DFT results

DFT (r2SCAN) run on Si, gold substitutional adjacent to an interstitial hydrogen atom (Au_Si–Hᵢ), charge +1, C1 symmetry, local vibrational mode: the 2nd highest of 2, mainly a stretch of Si-H (remark: less sure, as it changed much in a smaller cell) finished: kinetic energy distribution (KED) fraction for the H atom in the defect = 0.95, fraction of the mode's kinetic energy on a Si atom 1.67 Å from the defect's H atom = 0.04, angle between ⟨100⟩ and the displacement of the defect H atom = 24 °
hybrid DFT (HSE06) run on an O vacancy with added F near the interface of amorphous Al2O3 on amorphous InGaZnO4, 1.2 Å into the amorphous Al2O3 from interface 1 (remark: one site in one model; includes a wider rearrangement of the stack; a lower structure may be missing; not checked against measurements) finished: F dissociation energy to interstitial F 4.2 Å into a-Al₂O₃, E_F at the VBM of a-InGaZnO₄ = 0.80 eV, F binding energy relative to interstitial F 4.2 Å into a-Al₂O₃, positive if bound, E_F at midgap of a-InGaZnO₄ = 0.80 eV, binding energy versus interstitial F 4.2 Å into amorphous Al₂O₃, positive if bound, n-type limit with E_F at the a-InGaZnO₄ CBM = 0.80 eV
ωB97M-V//ωB97X-D3(BJ) run on dissociation of gaseous Ga(NH₂)₂ into Ga(NH₂) and NH₂ (remark: not checked against measurements) finished: dissociation energy at 0 K = 1.56 eV
PBEsol ΔSCF on HSE06 geometries run on amorphous Al2O3 on amorphous InGaZn4O7, Zn atom (bonded to 1 H at 1.70 Å and 3 O at 1.94 to 2.12 Å; bonded to the added H; 0.4 Å into the amorphous InGaZn4O7 from the interface) at an O vacancy with added 2 H (charge +2; 1.2 Å into the amorphous Al2O3 from the interface) in a stack (remark: atoms' shifts narrowly missed their lab check; one small model of the interface; includes a wider rearrangement of the stack) finished: zinc 2p binding energy minus its average over the interior of the amorphous InGaZn₄O₇ lacking the defect = 1.06 eV, Zn 2p binding energy shift due to initial-state effects, relative to the line averaged over the interior of the amorphous InGaZn₄O₇ before the defect is introduced = 1.17 eV, total minus initial-state Zn 2p BE shift, both measured from the mean line inside the amorphous InGaZn₄O₇ with the defect absent = -0.11 eV
LAK on r2SCAN geometries run on a-InGaZnO₄ (cooling rate 270 K/ps), In atom (bonded to 5 O; 3.93 Å from the defect) at an O vacancy (charge +2; the missing O was bonded to 1 In, 1 Ga and 1 Zn; nearest metals Ga at 1.7 Å, Zn at 2.4 Å, In at 2.9 Å, Zn at 3.1 Å and In at 3.6 Å) (remark: such values missed their lab check, which had only other elements; a learned potential made the glass; the structure isn't a minimum in HSE06) finished: ¹¹⁵In C_Q = -206 MHz
DFT (r2SCAN) run on Si (Fd-3m) with Bi on 0.463% of the Si sites (2.3×10²⁰ cm⁻³), periodic array of neutral dopants, at the undoped r2SCAN lattice, no spin-orbit coupling (remark: not checked against measurements) finished: rigid-band Fermi level above the CBM of the pristine host at the same electron density = 0.120 eV, density of states at the Fermi energy for a rigid-band model of the pristine host with equal electron density = 3.1e+21 per eV per cm³
r2SCAN with HSE06 band edges run on 4H-CSi, interstitial gold atom (Auᵢ) (remark: a lower state may be missing; a charge may not be stable; such peaks were too low in GaN) finished: peak emission energy E_em for hole capture at charge 0 (if radiative) = 1.20 eV
B3LYP-D4/C-PCM run on first transition state in the aqueous cleavage of the Si-N bond of Si(OSiH3)(NH2)2-NHSiH3 (a cluster model of silicon oxynitride) by HF with H3O⁺, 3 further explicit waters, etchant at 1 mol/L, its parts already together, associative path; at this point: Si-F forms and H transfer finished: distance between the central Si and the leaving N = 1.695 Å, imaginary frequency magnitude = 142 cm⁻¹, interatomic distance r(Si-F) for the developing bond = 2.418 Å, angle θ between the incipient bond and the bond to the leaving group (LG) = 80 °
HSE06 ΔSCF on r2SCAN+rVV10 geometries run on amorphous SiO2 with 4.1 OH per nm², F atom (bonded to B; one of 2 alike) of intact adsorbed BF3, coverage 0.69 per nm² (remark: not checked against measurements; one small patch, and a learned potential made the glass; the surface is metastable, as it has a lower form; at best metastable, as a reacted form is lower) finished: F 1s binding energy minus that of F bonded to B in gaseous BF₃ = -2.58 eV
DFT (r2SCAN) run on Os (space group P6₃/mmc, #194), O bound to a monovacancy, equilibrated vacancies, P_H₂O = P_H₂ = 1 bar, provided no compound phase forms (remark: not checked against measurements) finished: log₁₀ c_eq (dissolved O atoms per host atom, T = 100 °C) = -64.7, log₁₀ c_eq (dissolved O atoms per host atom, T = 400 °C) = -36.8, log₁₀ c_eq (dissolved O atoms per host atom, T = 800 °C) = -23.6
ωB97X-D3(BJ) run on gas-phase reaction between MoCl₅ and SiCl₂ yielding the insertion product Mo(SiCl₃)Cl₄ finished: interatomic distance of the former Mo–Cl bond in the product = 4.01 Å, Mayer bond order between the formerly bonded Mo and Cl atoms in the product = 0.03, d(Mo–Si) of the new bond in the product = 2.50 Å, Mayer bond order of the new Mo-Si bond in the product = 0.90, d(Si–Cl) of the new bond in the product = 2.02 Å, Mayer bond order of the new Si-Cl bond in the product = 1.27
HSE06 on r2SCAN geometries run on In-Ga-Zn oxide (amorphous, 1:4:1 metal atomic ratio), O atom (bonded to 1 In and 2 Ga; 2.80 Å from the defect) at an O vacancy (charge +2; the missing O was bonded to 1 In and 2 Ga; nearest metals Ga at 2.1 Å, Ga at 2.3 Å, Ga at 2.5 Å, In at 2.9 Å and Ga at 2.9 Å) (remark: such values missed their lab check; a learned potential made the glass) finished: oxygen-17 quadrupolar coupling C_Q = 5.22 MHz
rev-vdW-DF2 run on reaction Ru(tmm)(CO)3* → Ru(tmm)(CO)2* + CO* on Ru/Si-terminated CsCl-type RuSi(110), tmm: trimethylenemethane (remark: this method missed its lab check; the saddle is mainly another motion than the bond's breaking) finished: forward activation barrier from the adsorbed reactant = 0.79 eV, energy of the activated complex relative to the reactant in the gas phase = 0.32 eV
PBEsol on r2SCAN geometries run on an extra Ru atom in phosphosilicate glass with one P to eight Si, charge 0, mean over cells (remark: not checked against measurements; the glass is a bond-switching model) finished: barrier to diffuse 10 Å from its lowest-energy site = 2.20 eV
DFT (r2SCAN) run on TiSi2 (space group Fddd), C54 structure, axes b < a < c, in biaxial tension in (100), equal strains in the plane, free along its normal finished: E_strain at 0.8% biaxial strain = 2.6 meV/atom, E_strain at 2% biaxial strain = 15.4 meV/atom, E_strain at 4% biaxial strain = 57.7 meV/atom, E_strain at 6% biaxial strain = 121.6 meV/atom, E_strain at 8% biaxial strain = 202.3 meV/atom
LAK on r2SCAN geometries run on Bi-doped Ge (Fd-3m, 3.12 at.% substitutional Bi, 1.4×10²¹ cm⁻³), periodic arrangement of neutral dopant atoms, undoped bulk r2SCAN cell dimensions, without spin-orbit coupling, E_CBM evaluated at L (remark: not checked against measurements) finished: VBM shift upon doping, with host-core alignment = -0.054 eV, unfolded spectral weight of the valence band maximum = 98 %, proportion of the VBM wavefunction residing on Bi = 4.6 %, shift of the conduction band minimum on doping, referenced to the host atomic cores = -0.135 eV, spectral weight P_Km(k) of the conduction band edge state = 96 %, projection of the CBM state onto Bi = 3.8 %
PBEsol on r2SCAN geometries run on GaP (space group F4̄3m, #216), shear displacement of 1/6[112̄] across the (111) slip plane, glide set, ε_xx = ε_yy = −2% with z along the slip-plane normal (remark: not checked against measurements) finished: γ_us (normal relaxation only) = 1516 mJ/m², GSFE at full slip (normal relaxation only) = 21.9 mJ/m²
HSE06 + transition-state theory with a kT/h prefactor run on a Ge dangling bond (backed by three O) near the interface of GeO2 on Ge(111), 5.9 Å into the amorphous GeO2 from interface 2, total charge 0, reaction: Ge• + H2 → Ge-H + H (remark: one path at one site in one model; not checked against measurements) finished: log10 of the zero-point-energy-corrected forward reaction frequency in Hz (s⁻¹) at 125 °C = 0.1, log10 of the zero-point-energy-corrected forward reaction frequency in Hz (s⁻¹) at 400 °C = 5.5
PBE0-D3(BJ)/SMD//B3LYP-D4 run on conversion of H₂O₂ and Ge(SiH₃)(OSiH₃)₃ to H₂O and Ge(OSiH₃)₄ in an aqueous medium, 1 M in pure H2O, no dissociation, no explicit solvent waters (remark: checked against only a few measurements) finished: Gibbs free energy change for the reaction at 25 °C = -413.7 kJ mol⁻¹
DFT (r2SCAN) run on interstitial H in amorphous In-Ga-Zn-O with an In:Ga:Zn atomic ratio of 1:3:2, defect charge -1, H bridging Zn and In at 1.83 and 1.97 Å respectively, H to nearest O 2.42 Å (remark: a learned potential made the glass; this method's wavenumbers just missed their lab check) finished: top harmonic frequency among the H vibrations = 1179 cm⁻¹, Bader charge on H = -0.45 e
PBEsol + Landauer transport run on (105)[010] symmetric tilt grain boundary in C11b WSi₂ (remark: the same calculation in r2SCAN missed its lab check on pure metals' clean boundaries; sensitive to the cell, as the crystal has few channels) finished: specific resistance = 6.50 fΩ m², R̄ = 52.2 %, area-normalised Landauer conductance, G/A = 0.08035 ×10¹⁵ S/m²
r2SCAN+rVV10 run on Ge(100)-(2×1), with one OH and one H on each dimer, and every OH on the same side of the row, Cl atom (in ClMoO2; bonded to Mo) of the adsorbed product of the step O-H* + MoO2Cl2 → O-MoO2Cl* + HCl, coverage 0.78 per nm² (remark: the product may have lower forms) finished: Cl-Mo bond distance = 2.30 Å, vertical offset Δz from the highest non-H atom of the pre-adsorption surface = 2.6 Å
optB88-vdW//rev-vdW-DF2 run on reaction 1/2 CoSi(s) + Si2Cl6(g) → 1/2 CoSi2(s) + 3/2 SiCl4(g) (remark: not checked against measurements) finished: ZPE-uncorrected reaction energy (electronic energies only) = -0.13 eV, Gibbs free energy of reaction at 200 °C and 1 bar partial pressure of each gas = -0.40 eV, Gibbs free energy of reaction at 300 °C and 1 bar partial pressure of each gas = -0.45 eV, Gibbs free energy of reaction at 400 °C and 1 bar partial pressure of each gas = -0.49 eV
transition-state theory on optB88-vdW//r2SCAN+rVV10 run on amorphous Al2O3 with 7.2 OH per nm², reaction O-H* + MoF6 → O-MoF5* + HF at a full inhibitor layer of (dimethylamino)trimethylsilane (bound by SiMe3(NMe2) + H* → SiC3H9* + C2H7N; 2.7 per nm²), less one molecule per cell,, 1.11 nm² cell, gas at 10 Pa (remark: not checked against measurements; one patch of a glass that a learned potential made; the slab has a lower form; with estimated vibrations) finished: Arrhenius activation energy referenced to the adsorbed state at 400 °C = 0.66 eV, log10 of the forward rate constant from the adsorbed state (s⁻¹) at 400 °C = 8.3, log10(k_−1/s⁻¹) for the reverse step at 400 °C = 4.1, log10 γ (γ = reaction probability per collision) at 400 °C = -2.6